Computed values

[DFT (r2SCAN)] Ca6Cr2N6H (space group R-3): largest spin moment within a sphere = 1.04 μB
[DFT (r2SCAN)] CmCl3 (space group P63/m): largest spin moment within a sphere = 6.77 μB
[r²SCAN+U] silver jarosite (AgFe3(SO4)2(OH)6): largest spin moment within a sphere = 4.05 μB
[DFT (r2SCAN)] half-Heusler GdAuPb: largest spin moment within a sphere = 7.08 μB
[DFT (r2SCAN)] Li3SrMnN3 (space group R-3): largest spin moment within a sphere = 1.70 μB
[DFT (r2SCAN)] Sc3Co2 (space group C2/m): largest spin moment within a sphere = 1.01 μB
[r²SCAN+U+rVV10] RbMnSbCl6 (space group P312): largest spin moment within a sphere = 4.50 μB
[DFT (r2SCAN)] Ba2InRuO6 (space group Fm-3m): largest spin moment within a sphere = 1.56 μB
[DFT (r2SCAN)] HfWMn (space group Imma): largest spin moment within a sphere = 2.25 μB, best other order less best altermagnet = -223 meV per magnetic atom
[DFT (r2SCAN)] FeCo2AlC (space group P4/mmm): largest spin moment within a sphere = 1.76 μB
[DFT (r2SCAN)] LaCo5Ge3 (space group Cmcm): largest spin moment within a sphere = 1.82 μB, best other order less best altermagnet = -72 meV per magnetic atom
[DFT (r2SCAN)] YMnSiN (space group P4/nmm): largest spin moment within a sphere = 2.32 μB
[r²SCAN+rVV10] NaMn(SCN)3·3H2O (space group P-3): largest spin moment within a sphere = 4.04 μB
[r²SCAN+rVV10] Cs2KUSe4 (space group P2/m): largest spin moment within a sphere = 1.33 μB
[r²SCAN+U] Ni(VO)2(PO4)2 (space group P21/c): largest spin moment within a sphere = 1.70 μB, best other order less best altermagnet = -2.9 meV per magnetic atom
[r²SCAN+U] NH5FeP3O10 (space group C2/c): largest spin moment within a sphere = 4.09 μB, mean spin splitting in the top 1 eV of filled states = 0.024 eV, mean spin splitting in the bottom 1 eV of empty states = 0.005 eV, best other order less best altermagnet = 1.6 meV per magnetic atom
[DFT (r2SCAN)] Ni2GaSeS2 (space group P1): largest spin moment within a sphere = 1.16 μB, best other order less best altermagnet = -13 meV per magnetic atom
[DFT (r2SCAN)] Y3IrO7 (space group P2_1/m): largest spin moment within a sphere = 0.81 μB, best other order less best altermagnet = -2.2 meV per magnetic atom
[r²SCAN+U+rVV10] Cs2InCrCl6 (space group Fm-3m): largest spin moment within a sphere = 2.91 μB
[DFT (r2SCAN)] LaGd3S6 (space group P21/m): largest spin moment within a sphere = 6.97 μB
[r²SCAN+U] CaCuP4O12 (space group C2/c): largest spin moment within a sphere = 0.80 μB, mean spin splitting in the top 1 eV of filled states = 0.017 eV, mean spin splitting in the bottom 1 eV of empty states = 0.003 eV, best other order less best altermagnet = 0.0 meV per magnetic atom
[DFT (r2SCAN)] USbAs (space group P4/nmm): largest spin moment within a sphere = 2.11 μB
[r²SCAN+rVV10] CrZr3S8 (space group R-3m): largest spin moment within a sphere = 2.61 μB
[r²SCAN+rVV10] GaCm3Br3 (space group Pm-3m): largest spin moment within a sphere = 6.83 μB
[DFT (r2SCAN)] CoIr5 (space group Cmmm): largest spin moment within a sphere = 2.03 μB
[r²SCAN+rVV10] RbMnScTe3 (space group Cmcm): largest spin moment within a sphere = 4.19 μB
[DFT (r2SCAN)] ordered V3In0.25Al0.75 (space group Pmmm): largest spin moment within a sphere = 1.32 μB
[r²SCAN+rVV10] CmPSe4 (space group P-1): largest spin moment within a sphere = 6.76 μB
[r²SCAN+rVV10] BaCeCuSe3 (space group Cmcm): largest spin moment within a sphere = 1.01 μB, best other order less best altermagnet = -0.9 meV per magnetic atom
[DFT (r2SCAN)] Ba3Th2UN6 (space group C2/m): largest spin moment within a sphere = 0.86 μB
[DFT (r2SCAN)] KMoTeO6 (space group P-31c): largest spin moment within a sphere = 0.43 μB
[r²SCAN+U] Tl2NiHfO6 (space group R3): largest spin moment within a sphere = 1.72 μB